Computed values

| compound | space group | system | method | remark | result |
|---|---|---|---|---|---|
| cubic RuAl | Pm-3m, No. 221 | free-standing (111) nanofilm (thickness 1.12 nm), conduction along [10-1] at 300 K, ordered array of 6.5 fluorine adatoms per nm² on the upper face of 13 atomic layers ending in aluminum on both sides | r2SCAN | not checked against measurements | ballistic conductance per width G/W at -0.2 eV relative to the Fermi level 12.2 G₀/nm; ballistic conductance per width G/W at -0.1 eV relative to the Fermi level 11.7 G₀/nm; ballistic conductance per width G/W at +0.1 eV relative to the Fermi level 9.46 G₀/nm; ballistic conductance per width G/W at +0.2 eV relative to the Fermi level 8.72 G₀/nm |
| TiAl | P4/mmm | free-standing 1.85 nm thick (111) film, indices of the four-atom cell, 8 atomic layers, 300 K, current along [11-2] | RPBE on rescaled r²SCAN geometries | not checked against measurements; a lower magnetic state may have been missed; functionals differ widely on its moments | ballistic Landauer conductance per width 11.3 G₀/nm; area-specific ballistic conductance G_bal/A 0.469 ×10¹⁵ S/m²; Sharvin conductance per unit area relative to the bulk value 0.588; σ/σ_bulk (same constant τ) 0.394; majority-spin ballistic conductance fraction G_maj/(G_maj + G_min) 56 % |
| cubic Ir | Fm-3m, No. 225 | free-standing (111) nanofilm (thickness 3.11 nm), 14 atomic planes, ordered array of 7.8 F adatoms per nm² on the upper surface, at 300 K, current flow in the [1-21] direction | r2SCAN | not checked against measurements | ballistic Landauer conductance per width 60.9 G₀/nm; area-specific ballistic conductance G_bal/A 1.51 ×10¹⁵ S/m²; Sharvin conductance per unit area relative to the bulk value 0.762; σ/σ_bulk (same constant τ) 0.600; ballistic conductance normalised by that of the bare film for the same transport direction 0.895 |
| trigonal Pt2Al3 | P-3m1, No. 164 | free-standing (01-12) nanofilm (thickness 0.63 nm), at 300 K, for charge transport in the [2-1-10] direction in a slab of 9 atomic planes | PBEsol on rescaled r²SCAN geometries | not checked against measurements | ballistic conductance per width G/W at -0.2 eV relative to the Fermi level 4.75 G₀/nm; ballistic conductance per width G/W at -0.1 eV relative to the Fermi level 4.80 G₀/nm; ballistic conductance per width G/W at +0.1 eV relative to the Fermi level 3.94 G₀/nm; ballistic conductance per width G/W at +0.2 eV relative to the Fermi level 3.59 G₀/nm |
| orthorhombic TiSi2 | Fddd, No. 70 | free-standing (111) nanofilm (thickness 1.24 nm), a < b < c setting, 20 atomic layers, Si-terminated on both faces with the cut 0.28 Å above the next Si layer, ordered Cl adlayer of 4.4 atoms/nm² on the top face, 300 K, current along [1-10] | r2SCAN | not checked against measurements | ballistic Landauer conductance per width 6.73 G₀/nm; area-specific ballistic conductance G_bal/A 0.420 ×10¹⁵ S/m²; Sharvin conductance per unit area relative to the bulk value 0.676; σ/σ_bulk (same constant τ) 0.296 |
| hexagonal NbSi2 | P6222, No. 180 | free-standing (10-10) nanofilm (thickness 0.37 nm), 5 atomic layers, symmetric Si termination, as-cut d12 = 0.66 Å to the subsurface Si layer, T = 300 K, I ∥ [0001] | RPBE on rescaled r²SCAN geometries | not checked against measurements | ballistic Landauer conductance per width 1.84 G₀/nm; area-specific ballistic conductance G_bal/A 0.382 ×10¹⁵ S/m²; Sharvin conductance per unit area relative to the bulk value 1.12; σ/σ_bulk (same constant τ) 1.15 |
| tetragonal Os2Al3 | I4/mmm, No. 139 | free-standing (001) nanofilm (thickness 1.42 nm), 10-atomic-layer slab, both surfaces Al-terminated, unrelaxed spacing of 1.26 Å to the subsurface Os layer, T = 300 K, transport along [110] | r2SCAN | not checked against measurements | ballistic conductance per width G/W at -0.2 eV relative to the Fermi level 11.2 G₀/nm; ballistic conductance per width G/W at -0.1 eV relative to the Fermi level 10.1 G₀/nm; ballistic conductance per width G/W at +0.1 eV relative to the Fermi level 8.27 G₀/nm; ballistic conductance per width G/W at +0.2 eV relative to the Fermi level 7.79 G₀/nm |
| cubic Nb | Im-3m, No. 229 | free-standing (110) nanofilm (thickness 0.7 nm), 3 atomic planes, ordered array of 6.4 H adatoms per nm² on the upper surface, at 300 K, current flow in the [1-1-1] direction | PBEsol on rescaled r²SCAN geometries | not checked against measurements | ballistic Landauer conductance per width 10.5 G₀/nm; area-specific ballistic conductance G_bal/A 1.17 ×10¹⁵ S/m²; Sharvin conductance per unit area relative to the bulk value 0.609; σ/σ_bulk (same constant τ) 0.453; ballistic conductance normalised by that of the bare film for the same transport direction 0.765 |
| orthorhombic Cu3Al | Pmmn, No. 59 | free-standing (010) nanofilm (thickness 0.39 nm), 3 atomic planes, both surfaces terminated by mixed Al-Cu layers, b longer than a, at 300 K, conduction along [100] | PBEsol on rescaled r²SCAN geometries | not checked against measurements | ballistic conductance per width G/W at -0.2 eV relative to the Fermi level 6.40 G₀/nm; ballistic conductance per width G/W at -0.1 eV relative to the Fermi level 6.59 G₀/nm; ballistic conductance per width G/W at +0.1 eV relative to the Fermi level 5.43 G₀/nm; ballistic conductance per width G/W at +0.2 eV relative to the Fermi level 4.19 G₀/nm |
| Pt2Si | I4/mmm | free-standing 0.66 nm thick (101) film, 6 atomic layers, both faces Pt-terminated and cut 0.82 Å above the next Si layer, 300 K, current along [1-1-1] | PBEsol on rescaled r²SCAN geometries | not checked against measurements | ballistic Landauer conductance per width 4.21 G₀/nm; area-specific ballistic conductance G_bal/A 0.497 ×10¹⁵ S/m²; Sharvin conductance per unit area relative to the bulk value 0.612; σ/σ_bulk (same constant τ) 0.538 |
| cubic ZrN | Fm-3m, No. 225 | free-standing (100) nanofilm (thickness 2.29 nm), at 300 K, for charge transport in the [011] direction in a slab of 10 atomic planes | r2SCAN | not checked against measurements | ballistic Landauer conductance per width 30.8 G₀/nm; area-specific ballistic conductance G_bal/A 1.04 ×10¹⁵ S/m²; Sharvin conductance per unit area relative to the bulk value 0.923; σ/σ_bulk (same constant τ) 0.833 |
| cubic W | Im-3m, No. 229 | free-standing (110) nanofilm (thickness 1.12 nm), 5 atomic planes, ordered array of 7 F adatoms per nm² on the upper surface, at 300 K, current flow in the [1-1-1] direction | PBEsol on rescaled r²SCAN geometries | not checked against measurements | ballistic conductance per width G/W at -0.2 eV relative to the Fermi level 13.7 G₀/nm; ballistic conductance per width G/W at -0.1 eV relative to the Fermi level 13.6 G₀/nm; ballistic conductance per width G/W at +0.1 eV relative to the Fermi level 15.3 G₀/nm; ballistic conductance per width G/W at +0.2 eV relative to the Fermi level 16.1 G₀/nm |
| TaN | Fm-3m | free-standing 1.87 nm thick (110) film, 12 atomic layers, 300 K, current along [001] | RPBE on rescaled r²SCAN geometries | not checked against measurements | ballistic conductance per width G/W at -0.2 eV relative to the Fermi level 17.1 G₀/nm; ballistic conductance per width G/W at -0.1 eV relative to the Fermi level 16.2 G₀/nm; ballistic conductance per width G/W at +0.1 eV relative to the Fermi level 14.8 G₀/nm; ballistic conductance per width G/W at +0.2 eV relative to the Fermi level 13.8 G₀/nm |
| cubic Al3Sc | Pm-3m, No. 221 | free-standing (111) nanofilm (thickness 3.07 nm), 13 atomic planes, ordered array of 3.5 F adatoms per nm² on the upper surface, at 300 K, current flow in the [1-21] direction | PBEsol on rescaled r²SCAN geometries | not checked against measurements | ballistic Landauer conductance per width 13.9 G₀/nm; area-specific ballistic conductance G_bal/A 0.353 ×10¹⁵ S/m²; Sharvin conductance per unit area relative to the bulk value 0.623; σ/σ_bulk (same constant τ) 0.399; ballistic conductance normalised by that of the bare film for the same transport direction 0.955 |
| cubic Mo | Im-3m, No. 229 | free-standing (110) nanofilm (thickness 4.91 nm), at 300 K, for charge transport in the [001] direction in a slab of 22 atomic planes | PBEsol + non-self-consistent spin-orbit coupling on rescaled r²SCAN geometries | not checked against measurements | ballistic Landauer conductance per width 79.8 G₀/nm; area-specific ballistic conductance G_bal/A 1.27 ×10¹⁵ S/m²; Sharvin conductance per unit area relative to the bulk value 0.980; σ/σ_bulk (same constant τ) 0.898 |
| Au | Fm-3m | free-standing 5 nm thick (111) film, 21 atomic layers, 300 K, current along [1-21] | PBEsol on rescaled r²SCAN geometries | not checked against measurements | ballistic Landauer conductance per width 53.9 G₀/nm; area-specific ballistic conductance G_bal/A 0.844 ×10¹⁵ S/m²; Sharvin conductance per unit area relative to the bulk value 0.956; σ/σ_bulk (same constant τ) 0.942 |
| hexagonal WC | P-6m2, No. 187 | free-standing (0001) nanofilm (thickness 0.71 nm), conduction along [11-20] at 300 K, ordered array of 6.8 chlorine adatoms per nm² on the upper face of 5 atomic layers ending in tungsten on both sides | PBEsol + non-self-consistent spin-orbit coupling on rescaled r²SCAN geometries | not checked against measurements; the adsorbed atoms are so close that they probably repel and overlap | ballistic conductance per width G/W at -0.2 eV relative to the Fermi level 4.82 G₀/nm; ballistic conductance per width G/W at -0.1 eV relative to the Fermi level 5.09 G₀/nm; ballistic conductance per width G/W at +0.1 eV relative to the Fermi level 5.09 G₀/nm; ballistic conductance per width G/W at +0.2 eV relative to the Fermi level 5.44 G₀/nm |
| orthorhombic NiSi | Pnma, No. 62 | free-standing (010) nanofilm (thickness 3 nm), 18 atomic planes, ordered array of 3.5 H adatoms per nm² on the upper surface, at 300 K, current flow in the [100] direction | r2SCAN | not checked against measurements | ballistic Landauer conductance per width 20.1 G₀/nm; area-specific ballistic conductance G_bal/A 0.519 ×10¹⁵ S/m²; Sharvin conductance per unit area relative to the bulk value 0.802; σ/σ_bulk (same constant τ) 0.634; ballistic conductance normalised by that of the bare film for the same transport direction 0.899 |
| Ni | Fm-3m | free-standing 1.8 nm thick (111) film, 9 atomic layers, 300 K, current along [10-1] | PBEsol | not checked against measurements | ballistic Landauer conductance per width 37.3 G₀/nm; area-specific ballistic conductance G_bal/A 1.61 ×10¹⁵ S/m²; Sharvin conductance per unit area relative to the bulk value 0.845; σ/σ_bulk (same constant τ) 0.812; majority-spin ballistic conductance fraction G_maj/(G_maj + G_min) 32 % |
| cubic Co | Fm-3m, No. 225 | free-standing (100) nanofilm (thickness 2.94 nm), at 300 K, for charge transport in the [001] direction in a slab of 17 atomic planes | PBEsol | not checked against measurements; a lower magnetic state may have been missed | ballistic Landauer conductance per width 57.3 G₀/nm; area-specific ballistic conductance G_bal/A 1.51 ×10¹⁵ S/m²; Sharvin conductance per unit area relative to the bulk value 0.866; σ/σ_bulk (same constant τ) 0.837; majority-spin ballistic conductance fraction G_maj/(G_maj + G_min) 32 % |
| tetragonal NbAs | I41md, No. 109 | free-standing (100) nanofilm (thickness 0.69 nm), 4 atomic planes, ordered array of 2.4 F adatoms per nm² on the upper surface, at 300 K, current flow in the [010] direction | PBEsol on rescaled r²SCAN geometries | not checked against measurements; a slightly lower magnetic state may exist | ballistic conductance per width G/W at -0.2 eV relative to the Fermi level 3.86 G₀/nm; ballistic conductance per width G/W at -0.1 eV relative to the Fermi level 2.97 G₀/nm; ballistic conductance per width G/W at +0.1 eV relative to the Fermi level 3.43 G₀/nm; ballistic conductance per width G/W at +0.2 eV relative to the Fermi level 3.00 G₀/nm |
| cubic PtAl | P213, No. 198 | free-standing (110) nanofilm (thickness 3.1 nm), 54 atomic layers thick, Al outermost and Al/Pt second on each side, 0.65 Å apart before relaxation, current in the [1-10] direction at 300 K | RPBE on rescaled r²SCAN geometries | not checked against measurements | ballistic Landauer conductance per width 11.3 G₀/nm; area-specific ballistic conductance G_bal/A 0.278 ×10¹⁵ S/m²; Sharvin conductance per unit area relative to the bulk value 1.23; σ/σ_bulk (same constant τ) 0.986 |
| TaSi2 | P6222 | free-standing 1.31 nm thick (0001) film, 6 atomic layers, 300 K, current along [11-20] | PBEsol + non-self-consistent spin-orbit coupling on rescaled r²SCAN geometries | not checked against measurements | ballistic conductance per width G/W at -0.2 eV relative to the Fermi level 8.57 G₀/nm; ballistic conductance per width G/W at -0.1 eV relative to the Fermi level 8.28 G₀/nm; ballistic conductance per width G/W at +0.1 eV relative to the Fermi level 8.72 G₀/nm; ballistic conductance per width G/W at +0.2 eV relative to the Fermi level 8.04 G₀/nm |
| cubic Nb3Al | Pm-3n, No. 223 | free-standing (100) nanofilm (thickness 0.2 nm), 1 atomic plane thick, symmetric Al/Nb-terminated slab, at 300 K, I ∥ the poorer-conducting in-plane <100> axis | r2SCAN | not checked against measurements; magnetic here, unlike the bulk, perhaps spuriously; functionals differ widely on its moments; another spin state competes | ballistic conductance per width G/W at -0.2 eV relative to the Fermi level 0.830 G₀/nm; ballistic conductance per width G/W at -0.1 eV relative to the Fermi level 1.62 G₀/nm; ballistic conductance per width G/W at +0.1 eV relative to the Fermi level 2.88 G₀/nm; ballistic conductance per width G/W at +0.2 eV relative to the Fermi level 3.72 G₀/nm |